Computed values

formula; system; theory; remark; result
TiI4* + H* → TiI3* + HI* on the Si-terminated TiSi(210) surface (b < c < a); -; harmonic transition-state theory on rev-vdW-DF2; "this method missed its lab check on barriers; probably too high; no saddle, and the path may rise further"; "log10 k_fwd (s⁻¹ per site, unit coverages) at 200 °C -7.1; log10 k_fwd (s⁻¹ per site, unit coverages) at 300 °C -3.3; log10 k_fwd (s⁻¹ per site, unit coverages) at 400 °C -0.7; log10 of the reverse rate constant in s⁻¹ at 300 °C, per site at unit coverages 4.6"
reaction Al(CH3CH(CH2)CH3)(N(CH3)2)* → Al(N(CH3)2)* + CH3CH(CH2)CH3* on Al-terminated γ-TiAl(110); -; harmonic transition-state theory on r²SCAN+rVV10//rev-vdW-DF2; "the same calculation in rev-vdW-DF2 missed its lab check on barriers; the slab's lower magnetic state isn't used"; "log₁₀ of the forward rate constant kf (s⁻¹) at 200 °C 3.1; log₁₀ of the forward rate constant kf (s⁻¹) at 300 °C 4.9; log₁₀ of the forward rate constant kf (s⁻¹) at 400 °C 6.2; log10 of the reverse rate constant in s⁻¹ at 300 °C, per site at unit coverages 13.1"
the reaction MoOI* → MoO* + I* on Mo(111); -; harmonic transition-state theory on rev-vdW-DF2; this method missed its lab check on barriers; "log₁₀ of the forward rate constant kf (s⁻¹) at 200 °C 6.5; log₁₀ of the forward rate constant kf (s⁻¹) at 300 °C 7.5; log₁₀ of the forward rate constant kf (s⁻¹) at 400 °C 8.2; log10 of the reverse rate constant in s⁻¹ at 300 °C, per site at unit coverages 7.0"
reaction SiI* → I* + Si* on Si-terminated hexagonal MoSi2(10-11); -; harmonic transition-state theory on optB88-vdW//rev-vdW-DF2; "the same calculation in rev-vdW-DF2 missed its lab check on barriers; the barrier may be too low, as DFT didn't follow the whole path"; "log₁₀ of the forward rate constant kf (s⁻¹) at 200 °C 8.3; log₁₀ of the forward rate constant kf (s⁻¹) at 300 °C 9.1; log₁₀ of the forward rate constant kf (s⁻¹) at 400 °C 9.6"
HCN(ads) → CN(ads) + H(ads) on Si-terminated RhSi(011) (MnP type, axes b < a < c); -; harmonic transition-state theory on RPBE//rev-vdW-DF2; -; "log₁₀ of the forward rate constant kf (s⁻¹) at 200 °C 3.9; log₁₀ of the forward rate constant kf (s⁻¹) at 300 °C 5.5; log₁₀ of the forward rate constant kf (s⁻¹) at 400 °C 6.7; log10 of the reverse rate constant in s⁻¹ at 300 °C, per site at unit coverages 1.3; log10 of the probability of reaction per surface impingement from the gas at 300 °C -7.5"
reaction CH* → C* + H* on Al/Sc-terminated Al3Sc(111) precovered with 13.8 Al per nm²; periodic surface cell of 1.16 square nanometres; harmonic transition-state theory on rev-vdW-DF2; this method missed its lab check on clean surfaces' barriers; "log₁₀ of the forward rate constant kf (s⁻¹) at 200 °C -1.4; log₁₀ of the forward rate constant kf (s⁻¹) at 300 °C 1.2; log₁₀ of the forward rate constant kf (s⁻¹) at 400 °C 3.0; log10 of the reverse rate constant in s⁻¹ at 300 °C, per site at unit coverages 6.4"
removal of the CH3C(CH2)(CH3)N ligand from adsorbed W(CH3C(CH2)(CH3)N) on W(110) to form W* + CH3C(CH2)(CH3)N*; -; harmonic transition-state theory on r²SCAN+rVV10//rev-vdW-DF2; "the same calculation in rev-vdW-DF2 missed its lab check on barriers; the saddle is mainly another motion than the bond's breaking"; "log₁₀ of the forward rate constant kf (s⁻¹) at 200 °C 11.1; log₁₀ of the forward rate constant kf (s⁻¹) at 300 °C 11.4; log₁₀ of the forward rate constant kf (s⁻¹) at 400 °C 11.6; log10 of the reverse rate constant in s⁻¹ at 300 °C, per site at unit coverages 8.5"
reaction Ru(CH3NC(CH3)NCH2)(Me-amd)* → Ru(Me-amd)* + CH3NC(CH3)NCH2* on Ru(10-11); Me-amd: N,N'-dimethylacetamidinate; harmonic transition-state theory on optB88-vdW//rev-vdW-DF2; "the same calculation in rev-vdW-DF2 missed its lab check on barriers; the barrier may be too low, as DFT didn't follow the whole path"; "log₁₀ of the forward rate constant kf (s⁻¹) at 200 °C 3.1; log₁₀ of the forward rate constant kf (s⁻¹) at 300 °C 5.1; log₁₀ of the forward rate constant kf (s⁻¹) at 400 °C 6.6; log10 of the reverse rate constant in s⁻¹ at 300 °C, per site at unit coverages 2.9"
loss of one H atom from adsorbed RhHCl2 to the Rh(111) surface, leaving RhCl2* and H*; -; harmonic transition-state theory on optB88-vdW//rev-vdW-DF2; the same calculation in rev-vdW-DF2 missed its lab check on barriers; "log₁₀ of the forward rate constant kf (s⁻¹) at 200 °C 13.0; log₁₀ of the forward rate constant kf (s⁻¹) at 300 °C 13.0; log₁₀ of the forward rate constant kf (s⁻¹) at 400 °C 13.0; log10 of the reverse rate constant in s⁻¹ at 300 °C, per site at unit coverages 12.4"
surface reaction Ni(cyclo[CCHCHCHCH])(CH2CHCH2)(ads) → Ni(CH2CHCH2)(ads) + cyclo[CCHCHCHCH](ads) on NiAl(110) with Al/Ni termination; -; harmonic transition-state theory on RPBE//rev-vdW-DF2; -; "log₁₀ of the forward rate constant kf (s⁻¹) at 200 °C 7.3; log₁₀ of the forward rate constant kf (s⁻¹) at 300 °C 8.4; log₁₀ of the forward rate constant kf (s⁻¹) at 400 °C 9.2; log10 of the reverse rate constant in s⁻¹ at 300 °C, per site at unit coverages 9.3"
(CH3)2NNH2(ads) → N(CH3)2(ads) + NH2(ads) on Cu(111); -; harmonic transition-state theory on r²SCAN+rVV10//rev-vdW-DF2; the same calculation in rev-vdW-DF2 missed its lab check on barriers; "log₁₀ of the forward rate constant kf (s⁻¹) at 200 °C 5.7; log₁₀ of the forward rate constant kf (s⁻¹) at 300 °C 7.1; log₁₀ of the forward rate constant kf (s⁻¹) at 400 °C 8.1; log10 of the reverse rate constant in s⁻¹ at 300 °C, per site at unit coverages -0.2; log10 of the probability of reaction per surface impingement from the gas at 300 °C -0.6"
surface reaction cyclo[CH(CH2CH3)CH2CH2CH2CH2](ads) → cyclo[C(CH2CH3)CH2CH2CH2CH2](ads) + H(ads) on CoAl(110) with mixed Al/Co termination; -; harmonic transition-state theory on RPBE//rev-vdW-DF2; the reactant is unbound in this method, so this means little; "log₁₀ of the forward rate constant kf (s⁻¹) at 200 °C -0.1; log₁₀ of the forward rate constant kf (s⁻¹) at 300 °C 2.1; log₁₀ of the forward rate constant kf (s⁻¹) at 400 °C 3.7"
the reaction Ir(EtCp)(CO)* → Ir(CO)* + (EtCp)* on Ir(111); -; harmonic transition-state theory on RPBE//rev-vdW-DF2; -; "log₁₀ of the forward rate constant kf (s⁻¹) at 200 °C 0.0; log₁₀ of the forward rate constant kf (s⁻¹) at 300 °C 2.1; log₁₀ of the forward rate constant kf (s⁻¹) at 400 °C 3.5; log10 of the reverse rate constant in s⁻¹ at 300 °C, per site at unit coverages 8.4"
H loss from adsorbed CH2CH to give C2H2* and H* on β-Mo2N(001) with Mo/N termination; -; harmonic transition-state theory on RPBE//rev-vdW-DF2; -; "log₁₀ of the forward rate constant kf (s⁻¹) at 200 °C 9.8; log₁₀ of the forward rate constant kf (s⁻¹) at 300 °C 10.4; log₁₀ of the forward rate constant kf (s⁻¹) at 400 °C 10.8; log10 of the reverse rate constant in s⁻¹ at 300 °C, per site at unit coverages 9.3"
splitting of a C6 chain into CCCC and C2 (all adsorbed) on the aluminum-terminated (110) face of Al3Ta; chain-C6: a chain of bare carbon atoms; harmonic transition-state theory on rev-vdW-DF2; this method missed its lab check on barriers; "log₁₀ of the forward rate constant kf (s⁻¹) at 200 °C 2.0; log₁₀ of the forward rate constant kf (s⁻¹) at 300 °C 3.8; log₁₀ of the forward rate constant kf (s⁻¹) at 400 °C 5.0; log10 of the reverse rate constant in s⁻¹ at 300 °C, per site at unit coverages 7.1"
reaction Si2* → 2 Si* on Si-terminated CoSi2(111); -; harmonic transition-state theory on rev-vdW-DF2; this method missed its lab check on barriers; "log₁₀ of the forward rate constant kf (s⁻¹) at 200 °C 10.4; log₁₀ of the forward rate constant kf (s⁻¹) at 300 °C 10.9; log₁₀ of the forward rate constant kf (s⁻¹) at 400 °C 11.1; log10 of the reverse rate constant in s⁻¹ at 300 °C, per site at unit coverages 7.0"
Pt(CH2)(CH3)(ads) → Pt(CH3)(ads) + CH2(ads) on Pt(111); -; harmonic transition-state theory on rev-vdW-DF2; this method missed its lab check on barriers; "log₁₀ of the forward rate constant kf (s⁻¹) at 200 °C 5.1; log₁₀ of the forward rate constant kf (s⁻¹) at 300 °C 6.5; log₁₀ of the forward rate constant kf (s⁻¹) at 400 °C 7.4; log10 of the reverse rate constant in s⁻¹ at 300 °C, per site at unit coverages 9.6"
splitting of Hf(HBr)(NH2)Br* into Hf(NH2)Br* + HBr* on the mixed hafnium/nitrogen-terminated HfN(100) surface; -; harmonic transition-state theory on r²SCAN+rVV10//rev-vdW-DF2; "the same calculation in rev-vdW-DF2 missed its lab check on barriers; the program warned about an electronic state; freeing the products takes more than this barrier; only an estimate, as no saddle converged; a reactant or product has no intact minimum"; "log₁₀ of the forward rate constant kf (s⁻¹) at 200 °C 11.0; log₁₀ of the forward rate constant kf (s⁻¹) at 300 °C 11.3; log₁₀ of the forward rate constant kf (s⁻¹) at 400 °C 11.5"
CHCO(ads) → CH(ads) + CO(ads) on Ni(111); -; harmonic transition-state theory on rev-vdW-DF2; this method missed its lab check on barriers; "log₁₀ of the forward rate constant kf (s⁻¹) at 200 °C 10.2; log₁₀ of the forward rate constant kf (s⁻¹) at 300 °C 10.8; log₁₀ of the forward rate constant kf (s⁻¹) at 400 °C 11.2; log10 of the reverse rate constant in s⁻¹ at 300 °C, per site at unit coverages 3.1"
the reaction TiCl4* + SiI3* → TiCl3* + SiClI3* on Si-terminated C54-TiSi2(111); -; harmonic transition-state theory on r²SCAN+rVV10//rev-vdW-DF2; "the same calculation in rev-vdW-DF2 missed its lab check on barriers; further bonds break past the saddle"; "log10 k_fwd (s⁻¹ per site, unit coverages) at 200 °C 3.8; log10 k_fwd (s⁻¹ per site, unit coverages) at 300 °C 5.3; log10 k_fwd (s⁻¹ per site, unit coverages) at 400 °C 6.4; log10 of the reverse rate constant in s⁻¹ at 300 °C, per site at unit coverages 12.2"
the reaction cyclo[C(CH3)(SiH2)CHCHCHCH]* → (MeCp)* + SiH2* on Sc/Si-terminated ScSi(010) (axes c < a < b); -; harmonic transition-state theory on rev-vdW-DF2; "this method missed its lab check on barriers; the program warned about an electronic state"; "log₁₀ of the forward rate constant kf (s⁻¹) at 200 °C 9.4; log₁₀ of the forward rate constant kf (s⁻¹) at 300 °C 10.1; log₁₀ of the forward rate constant kf (s⁻¹) at 400 °C 10.6; log10 of the reverse rate constant in s⁻¹ at 300 °C, per site at unit coverages -1.2"
the reaction Mo(Cp)* → Mo* + (Cp)* on Si-terminated Mo3Si(110); -; harmonic transition-state theory on rev-vdW-DF2; this method missed its lab check on barriers; "log₁₀ of the forward rate constant kf (s⁻¹) at 200 °C -13.6; log₁₀ of the forward rate constant kf (s⁻¹) at 300 °C -8.9; log₁₀ of the forward rate constant kf (s⁻¹) at 400 °C -5.6; log10 of the reverse rate constant in s⁻¹ at 300 °C, per site at unit coverages 9.5"
SiI3N(CH3)2(ads) → SiI2N(CH3)2(ads) + I(ads) on Si-terminated tetragonal WSi2(112); -; harmonic transition-state theory on r²SCAN+rVV10//rev-vdW-DF2; the same calculation in rev-vdW-DF2 missed its lab check on barriers; "log₁₀ of the forward rate constant kf (s⁻¹) at 200 °C 9.1; log₁₀ of the forward rate constant kf (s⁻¹) at 300 °C 9.7; log₁₀ of the forward rate constant kf (s⁻¹) at 400 °C 10.2; log10 of the reverse rate constant in s⁻¹ at 300 °C, per site at unit coverages -6.9; log10 of the probability of reaction per surface impingement from the gas at 300 °C 0.0"
reaction dmap* → CH3N(CH3)CH2C(CH3)O* + H* on Ni-terminated δ-Ni2Si(100) (axes b < a < c); dmap: 1-dimethylamino-2-propoxide; harmonic transition-state theory on rev-vdW-DF2; this method missed its lab check on barriers; "log₁₀ of the forward rate constant kf (s⁻¹) at 200 °C 2.9; log₁₀ of the forward rate constant kf (s⁻¹) at 300 °C 4.7; log₁₀ of the forward rate constant kf (s⁻¹) at 400 °C 6.0; log10 of the reverse rate constant in s⁻¹ at 300 °C, per site at unit coverages 7.4"
the reaction Al(C2H5)3Br* + TiBr3* → Al(C2H5)2Br* + Ti(C2H5)Br3* on Al-terminated Al3Ti(110); -; harmonic transition-state theory on RPBE//rev-vdW-DF2; "the program warned about an electronic state; the barrier may be too low, as DFT didn't follow the whole path; a reactant or product has no intact minimum"; "log10 k_fwd (s⁻¹ per site, unit coverages) at 200 °C 3.8; log10 k_fwd (s⁻¹ per site, unit coverages) at 300 °C 5.2; log10 k_fwd (s⁻¹ per site, unit coverages) at 400 °C 6.2"
reaction CuCl* + Al* → AlCl* + Cu* on Al-terminated θ-CuAl2(001); -; harmonic transition-state theory on RPBE//rev-vdW-DF2; "the saddle is only one stage's, and another may be higher; DFT didn't follow the whole path"; "log10 k_fwd (s⁻¹ per site, unit coverages) at 200 °C 7.2; log10 k_fwd (s⁻¹ per site, unit coverages) at 300 °C 8.2; log10 k_fwd (s⁻¹ per site, unit coverages) at 400 °C 8.9"
the reaction SiH3Cl* → SiH3* + Cl* on Ni/Si-terminated NiSi(111) precovered with 2.6 Si per nm²; 1.16 nm² cell; harmonic transition-state theory on optB88-vdW//rev-vdW-DF2; "the same calculation in rev-vdW-DF2 missed its lab check on clean surfaces' barriers; the path may rise further; only an estimate, as no saddle converged"; "log₁₀ of the forward rate constant kf (s⁻¹) at 200 °C 5.1; log₁₀ of the forward rate constant kf (s⁻¹) at 300 °C 6.2; log₁₀ of the forward rate constant kf (s⁻¹) at 400 °C 6.9; log10 of the reverse rate constant in s⁻¹ at 300 °C, per site at unit coverages 0.0; log10 of the probability of reaction per surface impingement from the gas at 300 °C -5.5"
cyclo[C(CH2CH3)CH2CH2CH2CH](ads) → cyclo[C(CH2CH3)CH2CH2CHCH](ads) + H(ads) over Si-terminated NiSi2 (111); -; harmonic transition-state theory on rev-vdW-DF2; this method missed its lab check on barriers; "log₁₀ of the forward rate constant kf (s⁻¹) at 200 °C 5.0; log₁₀ of the forward rate constant kf (s⁻¹) at 300 °C 6.6; log₁₀ of the forward rate constant kf (s⁻¹) at 400 °C 7.8; log10 of the reverse rate constant in s⁻¹ at 300 °C, per site at unit coverages 5.1; log10 of the probability of reaction per surface impingement from the gas at 300 °C -2.9"
loss of one H atom from adsorbed AlHCl to the Co(0001) surface, leaving AlCl* and H*; -; harmonic transition-state theory on rev-vdW-DF2; "this method missed its lab check on barriers; the saddle is mainly another motion than the bond's breaking"; "log₁₀ of the forward rate constant kf (s⁻¹) at 200 °C 10.5; log₁₀ of the forward rate constant kf (s⁻¹) at 300 °C 10.9; log₁₀ of the forward rate constant kf (s⁻¹) at 400 °C 11.1; log10 of the reverse rate constant in s⁻¹ at 300 °C, per site at unit coverages 4.0"
the reaction SiClCH3* → CH3* + SiCl* on Co/Si-terminated CoSi(100); -; harmonic transition-state theory on RPBE//rev-vdW-DF2; -; "log₁₀ of the forward rate constant kf (s⁻¹) at 200 °C 2.3; log₁₀ of the forward rate constant kf (s⁻¹) at 300 °C 4.2; log₁₀ of the forward rate constant kf (s⁻¹) at 400 °C 5.5; log10 of the reverse rate constant in s⁻¹ at 300 °C, per site at unit coverages 7.6"
reaction SiBr2Cl* → SiBr2* + Cl* on Si-terminated ZrSi2(021) (axes c < a < b); -; harmonic transition-state theory on optB88-vdW//rev-vdW-DF2; "the same calculation in rev-vdW-DF2 missed its lab check on barriers; the saddle has no imaginary mode on a rigid slab; the surface itself rearranges"; "log₁₀ of the forward rate constant kf (s⁻¹) at 200 °C 6.5; log₁₀ of the forward rate constant kf (s⁻¹) at 300 °C 7.6; log₁₀ of the forward rate constant kf (s⁻¹) at 400 °C 8.3; log10 of the reverse rate constant in s⁻¹ at 300 °C, per site at unit coverages 2.1"
dissociation of adsorbed TiHNF into adsorbed TiNF and H on the N/Ti-terminated TiN(100) surface; -; harmonic transition-state theory on rev-vdW-DF2; this method missed its lab check on barriers; "log₁₀ of the forward rate constant kf (s⁻¹) at 200 °C -3.8; log₁₀ of the forward rate constant kf (s⁻¹) at 300 °C -0.8; log₁₀ of the forward rate constant kf (s⁻¹) at 400 °C 1.3; log10 of the reverse rate constant in s⁻¹ at 300 °C, per site at unit coverages 9.2"